First-principles data

Y3BiTe2 [C2/m]; HSE06; DOS near E_F (about ±0.4 eV) 0.383 states/eV per atom